Calculated properties

Within r2SCAN+rVV10, NiNF in P$\bar{3}$m1, #164 is found to have a hole effective mass in the ab plane of 9.6 m0 and a m$_h$* along c of 10 m0.
Ca2CdAsP in Cmc21 was studied in r2SCAN+rVV10, where its Cd–P nearest-neighbor distance equals 2.58 Å, its Cd–As nearest-neighbor distance equals 2.74 Å and its Ca–P nearest-neighbor distance equals 2.85 Å.